HSE06@PBE gives the (001) surface of YNbO4 (P2/c) (5.3 Å film) a valence band maximum below the vacuum level of 8.45 eV.
GGA-PBEsol gives hexagonal LaPt5 (P6/mmm) a mean density of states in a window of roughly ±0.4 eV centred on E_F of 0.661 states/eV per atom.
HSE03 predicts that rhombohedral SnGeSeTe(11-20) surface (R3m) (6.3 Å thick layer) has a theoretical band gap of 0.55 eV.
LDA predicts that hcp Ni(0001) surface (16.1 Å thick layer) has a work function φ of 5.51 eV. As measured, Ni (Fm-3m) has a work function of 5.2 eV (typical value).
GGA-PBE gives B2 VMn(110) surface (15.9 Å thick layer) (remark: doubtful) a mean density of states in a window of roughly ±0.2 eV centred on E_F of 0.680 states/eV per atom.
HSE03 gives a two-dimensional crystal of GeS a valence band maximum below the vacuum level of 5.36 eV.
PBE+D3(BJ) gives tetragonal GeSiO4(100) surface (P-421m) (8.7 Å thick layer) a valence band maximum below the vacuum level of 8.38 eV.
GGA-PBEsol gives chlorine-site selenium (Se_Cl) in hexagonal LaCl3 (1 of 18 replaced) (remark: doubtful: it includes the strain energy of another functional's geometry) a substitutional energy of 3.08 eV.
GGA-PBEsol predicts that rhombohedral AgCrSe2(11-20) surface (R3m) (5.6 Å thick layer) has a magnetic moment of 0.75 μ_B/atom.
HSE06@PBE gives the (110) surface of NbN (I41md) (7.1 Å film) a valence band maximum below the vacuum level of 2.75 eV.
HSE06@PBE gives the (11-20) surface of AlBN2 (R3m) (8.6 Å film) an EA of 2.16 eV.
r²SCAN predicts that rhombohedral PtAu (R-3m) has a mean density of states in a window of roughly ±0.2 eV centred on E_F of 0.537 states/eV per atom and a Fermi-surface average of v_F of 6.931 10⁵ m/s.